Simulation summary

compound & theory & enthalpy of formation [eV atom⁻¹] \\
\hline
hexagonal Fe$_7$C$_3$ & DFT-r2SCAN & 0.2 \\